ferroelectric orthorhombic hafnium oxide, silicon–magnesium complex (Si_Hf–Mg_Hf) by DFT-HSE06 (remark: the host may rearrange around Mg_Hf–Si_Hf(0); shallow levels aren't counted) → highest stable charge 0 e